Simulation summary

Cd$_{2}$HgCl$_{6}$ (C2/m)
functional: HSE06 hybrid DFT
computed band gap: 3.92 eV

O-form P$_{2}$O$_{5}$
functional: r2SCAN meta-GGA
computed band gap: 6.42 eV
expt.: P2O5 (amorphous): optical gap = 8.6 eV (UV absorption edge)